{"formula": "Si(100)-(2×1), with one Cl on each dimer atom", "case": "etch step (*Ge)2(*GeCl)SiCl → the surface without it + SiCl2(g) (SiCl2 leaving, with its neighbour's Cl; Ge in place of three of the site's Si neighbours), 1.18 nm² cell", "xc": "HSE06-D3(BJ)//r2SCAN+rVV10", "remark": "r2SCAN+rVV10 missed its lab check on barriers; for the first to leave a perfect terrace", "activation energy Ea [eV]": 3.86, "reverse activation barrier relative to the adsorbed products [eV]": 0.11, "highest overall barrier between any state and a later state, with the desorption step counted [eV]": 4.53}
{"formula": "pristine Ru(0001)", "case": "reaction SiMe3Cl → C3H8ClSi* + H* (by C-H scission; SiMe3Cl = chlorotrimethylsilane), 1.01 nm² of surface per supercell", "xc": "r2SCAN+rVV10", "remark": "this method missed its lab check on barriers", "activation barrier from the adsorbed state [eV]": 0.55, "transition-state level, with the zero of energy at the separated reactants [eV]": -0.32}